Relaxed structures from a DFT study of these cases:
- cleavage on the (110) plane of AlP (F-43m)
- the (110) surface of AlP (F-43m); cut between atomic planes 1.94 Å apart, with Al and P outermost on both sides

They can include metastable forms, forms that only their symmetry keeps from distorting, and reference structures, such as a clean host or a free molecule. Many lattices were held, and may come from another functional. Learned potentials proposed many of the starting structures, and made any amorphous part.

A slab (10 Al and 10 P atoms), relaxed in r2SCAN with the first 4 atoms held:
20
Lattice="3.8707 0 0 0 5.474 0 0 0 29.9" pbc="T T F"
Al 1.935 2.737 13.992
P 0 4.106 13.992
Al 0 0 15.927
P 1.935 1.369 15.927
P 0 4.226 6.081
Al 1.935 3.118 6.688
Al 0 5.451 8.1
P 1.935 1.348 8.199
Al 1.935 2.736 10.143
P 0 4.117 10.098
Al 0 5.466 12.047
P 1.935 1.362 12.064
Al 1.935 2.729 17.872
P 0 4.099 17.854
P 1.935 1.38 19.82
Al 0 5.473 19.776
P 0 4.085 21.719
Al 1.935 2.714 21.818
Al 0 0.381 23.231
P 1.935 1.489 23.837
